Calculated properties

[r2SCAN+rVV10] monoclinic Y3Te2Se2 (C2/m): crystal density = 5.51 g/cc, E_compound − E_competing phases = 6 meV per atom, E_coh per atom = 5.28 eV/atom, D(EF) = 0.28 per eV per atom
[r2SCAN] hexagonal Hf2Se (dihafnium selenide) (P6_3/mmc): crystal density = 11.56 g/cc, E_compound − E_competing phases = -43 meV per atom, E_coh per atom = 6.02 eV/atom, D(EF) = 0.35 per eV per atom
[r2SCAN] tetragonal Ba2ZnF6 (I4/mmm): crystal density = 5.56 g/cc, E_compound − E_competing phases = 4 meV per atom, E_coh per atom = 4.87 eV/atom
[r2SCAN] Ni2Si (I4/mmm): crystal density = 6.63 g/cc, E_compound − E_competing phases = 145 meV per atom, E_coh per atom = 5.04 eV/atom, D(EF) = 0.39 per eV per atom [experiment: Ni2Si (Pnma): density 7.21 g/cm³ (290 K)]
[r2SCAN] hexagonal Hf2Mn3Ni (P6_3/mmc): crystal density = 10.33 g/cc, E_compound − E_competing phases = 23 meV per atom, E_coh per atom = 4.76 eV/atom, D(EF) = 0.79 per eV per atom
[r2SCAN+rVV10] triclinic CaZrTi2O7 (P-1): crystal density = 4.48 g/cc, E_compound − E_competing phases = -5 meV per atom, E_coh per atom = 7.01 eV/atom
[PBEsol] HfZr3O (Pm-3m): crystal density = 8.62 g/cc, E_compound − E_competing phases = 14 meV per atom, D(EF) = 0.70 per eV per atom
[r2SCAN] CaBi2O6 (P-31m): crystal density = 6.94 g/cc, E_compound − E_competing phases = 28 meV per atom, E_coh per atom = 4.11 eV/atom
[r2SCAN+rVV10] Na3Cd11 (Immm): crystal density = 6.44 g/cc, E_compound − E_competing phases = 45 meV per atom, E_coh per atom = 1.34 eV/atom, D(EF) = 0.34 per eV per atom
[r2SCAN+rVV10] trigonal AsSe2 (P-3m1): crystal density = 5.55 g/cc, E_compound − E_competing phases = 106 meV per atom, E_coh per atom = 2.83 eV/atom, D(EF) = 0.47 per eV per atom
[r2SCAN] In5S7 (C2/m): crystal density = 4.83 g/cc, E_compound − E_competing phases = 84 meV per atom, E_coh per atom = 3.40 eV/atom, D(EF) = 0.09 per eV per atom
[r2SCAN] Ca3La3(BO3)5 (P63mc): crystal density = 4.50 g/cc, E_compound − E_competing phases = -11 meV per atom, E_coh per atom = 6.79 eV/atom
[r2SCAN+rVV10] hexagonal KLiS (P6_3/mmc): crystal density = 1.93 g/cc, E_compound − E_competing phases = 55 meV per atom, E_coh per atom = 3.26 eV/atom
[r2SCAN+rVV10] cubic HgCd3Se4 (P-43m): crystal density = 6.20 g/cc, E_compound − E_competing phases = 9 meV per atom, E_coh per atom = 2.53 eV/atom
[r2SCAN] cubic LiNiBe4 (F-43m): crystal density = 3.19 g/cc, E_compound − E_competing phases = 97 meV per atom, E_coh per atom = 3.70 eV/atom, D(EF) = 0.36 per eV per atom
[r2SCAN+rVV10] YBiTe (P4/nmm): crystal density = 7.97 g/cc, E_compound − E_competing phases = -13 meV per atom, E_coh per atom = 4.33 eV/atom, D(EF) = 0.12 per eV per atom
[r2SCAN+rVV10] trigonal GeSb4Se7 (P-3m1): crystal density = 5.85 g/cc, E_compound − E_competing phases = 25 meV per atom, E_coh per atom = 3.10 eV/atom
[r2SCAN+rVV10] rhombohedral BiScTe3 (R3m): crystal density = 6.53 g/cc, E_compound − E_competing phases = 24 meV per atom, E_coh per atom = 3.66 eV/atom
[r2SCAN+rVV10] tetragonal Ba2OTe (P4/nmm): crystal density = 5.46 g/cc, E_compound − E_competing phases = -47 meV per atom, E_coh per atom = 4.95 eV/atom
[r2SCAN+rVV10] PbCu2CdTe3S (Cm): crystal density = 6.36 g/cc, E_compound − E_competing phases = 115 meV per atom, E_coh per atom = 3.15 eV/atom, D(EF) = 0.17 per eV per atom
[r2SCAN] wurtsalt ZnZrN2: crystal density = 6.23 g/cc, E_compound − E_competing phases = -57 meV per atom, E_coh per atom = 5.30 eV/atom
[r2SCAN+rVV10] trigonal Bi2In2Se5 (P-3m1): crystal density = 7.09 g/cc, E_compound − E_competing phases = 59 meV per atom, E_coh per atom = 3.14 eV/atom, D(EF) = 0.16 per eV per atom
[r2SCAN+U] ZnCr2O4 (Fd-3m): crystal density = 5.36 g/cc, E_compound − E_competing phases = -66 meV per atom [experiment: density 5.29 g/cm³ (298 K)]
[r2SCAN] NbW3 (Fm-3m): crystal density = 16.40 g/cc, E_compound − E_competing phases = -7 meV per atom, E_coh per atom = 7.65 eV/atom, D(EF) = 0.42 per eV per atom
[r2SCAN] monoclinic Ti3O(PO4)3 (P2_1/m): crystal density = 2.99 g/cc, E_compound − E_competing phases = 37 meV per atom, E_coh per atom = 6.01 eV/atom
[r2SCAN] tetragonal CuZnGa4 (I4/mcm): crystal density = 7.06 g/cc, E_compound − E_competing phases = 40 meV per atom, E_coh per atom = 2.80 eV/atom, D(EF) = 0.24 per eV per atom
[r2SCAN] orthorhombic Th2CI3 (Ibam): crystal density = 7.30 g/cc, E_compound − E_competing phases = 195 meV per atom, E_coh per atom = 4.89 eV/atom, D(EF) = 0.55 per eV per atom
[r2SCAN] trigonal Ba6CuAg (P-31c): crystal density = 3.83 g/cc, E_coh per atom = 2.40 eV/atom, D(EF) = 0.97 per eV per atom
[r2SCAN] rhombohedral Li7NbO6 (R3): crystal density = 3.08 g/cc, E_compound − E_competing phases = 39 meV per atom, E_coh per atom = 4.79 eV/atom
[r2SCAN] orthorhombic Hf3SiO (Cmcm): crystal density = 12.17 g/cc, E_compound − E_competing phases = 100 meV per atom, E_coh per atom = 6.84 eV/atom, D(EF) = 0.25 per eV per atom
[r2SCAN+U] orthorhombic RaCu2O3 (Cmmm): crystal density = 7.00 g/cc, E_compound − E_competing phases = 14 meV per atom
[r2SCAN] rhombohedral Pr2Co14Al3 (R-3m): crystal density = 7.67 g/cc, E_compound − E_competing phases = 123 meV per atom, D(EF) = 0.98 per eV per atom